With ωB97M-V/SMD//B3LYP-D4 with no outer waters, we obtain for the aqueous conversion of [Hf(NO2)(OH)3(H2O)2] (distorted octahedral, singlet, ligand bound by 1 O) to [Hf(NO2)(OH)3(H2O)3] (pentagonal bipyramidal, singlet, ligand bound by 1 N) (balanced by liquid water; ligand, in any protonation state: nitrite) (remark: not checked against measurements) a standard Gibbs free energy change at 25 °C of 36.7 kJ mol⁻¹.
Calculations on a substitutional nitrogen impurity (N_O) in an amorphous oxide of In and Ga in the atomic ratio 1:2 (O site, original bond lengths 1.82 Å (Ga), 2.10 Å (In), 2.21 Å (In), Fermi energy at the CBM, relative to ½N2 and ½O2) with DD-PBE0 (remark: a learned potential made the glass; not checked against measurements, and a related check on crystals missed; a single hole may be bound too weakly; one site in one model) yield an E^f (q = 0) of 4.55 eV.
Calculations on aqueous-phase Si–N bond scission by F⁻/NH4⁺ in the SiN_x model cluster Si(NH2)2F-NHSiH3 (microsolvated by 3 additional H2O, c(preassociated etchant) = 1 mol/L, associative path) with r2SCAN-D4/SMD//B3LYP-D4 (remark: this method missed its lab check) yield a reactant-complex free energy at 25 °C, referenced to the free reactants of 15.9 kJ mol⁻¹, an activation free energy from the separated reactants to the first transition state (Si–F bond formation) at 25 °C of 28.8 kJ mol⁻¹, a relative free energy ΔG of the adduct IM1 at 25 °C (separated reactants taken as zero) of 1.2 kJ mol⁻¹, a G(TS2) − G(separated reactants) for H transfer at 25 °C of 19.0 kJ mol⁻¹, a Gibbs free energy of the second intermediate (adduct) relative to the separated reactants at 25 °C of 17.8 kJ mol⁻¹ and a free energy at 25 °C of the third activated complex (cleavage of the Si-N bond) with the separated reactants taken as zero of 25.4 kJ mol⁻¹.
Calculations on the aqueous oxidation of the Si-H bond of Si(OSiH3)3-H (a cluster model of silicon's native oxide) by H2O2 (3 additional explicit water molecules, 1 M etchant, stepwise oxidation) with PBE0-D3(BJ)/SMD//B3LYP-D4 (remark: this method missed its lab check; in ωB97M-V/SMD it lies below a neighboring minimum, so is no barrier from that side) yield a free energy of activation from the separated reactants to the first transition state at 25 °C (Si–O bond formation with 2 hydrogen transfers) of 76.8 kJ mol⁻¹.